First-principles data

Calculations on monoclinic SiSSe (Pm) with MACE-MPA-0+D3(BJ) (machine-learned potential) yield an energy relative to the Pmm2 ordering of -5.395 meV per atom.